Computed values

Within B1WC, HfSSe (C2/m) is found to have a calculated band gap of 1.45 eV.